Calculated properties

Compound; Space group; Functional; Average Bader volume of La [Å^3]; Average Bader volume of Ir [Å^3]; Average Bader volume of Pd [Å^3]; Average Bader volume of Si [Å^3]
LaIrPdSi2; I-4m2; r2SCAN; 20.1; 22.2; 18.0; 14.6